When NdCrB4 (neodymium chromium boride) (space group Pbam) is calculated with r2SCAN+rVV10, the elongation of the Wulff shape is 1.029, the Wulff shape flatness is 1.01, the fraction of the Wulff shape covered by the predominant {hkl} family is 22 %, the average surface energy of the equilibrium crystal shape is 2.67 J/m^2, the E_form (5 nm NP) is -0.368 eV/atom and the equilibrium morphology sphericity is 0.95.
When Fe2Ni5 intermetallic (space group C2/c) is calculated with DFT-r2SCAN, the incompressibility is 199 GPa.